BiCdRbF₆ (No. 149); r2SCAN meta-GGA; lowest optical phonon at the zone centre (negative if imaginary) -51.06 cm⁻¹; mean electronic relative permittivity 2.204; long-wavelength refractive index (mean over directions) 1.485; birefringence (extraordinary less ordinary index) -0.107